Crystal, Case, Method, Calculated lowest direct band-gap energy E_dir [eV]
γ-MgH2, +2% biaxial strain in the (001) plane, GGA-PBE, 3.714